formula	space group	theory	EFG tensor eigenvalue V_zz for Ca [×10²¹ V/m²]	Ca-site field-gradient asymmetry parameter	magnitude of e²qQ/h at the Ca site [MHz]	highest NQR transition frequency for Ca [MHz]
Au4Pd5Ca2	Fmmm	r²SCAN	2.79	0.29	2.75	0.585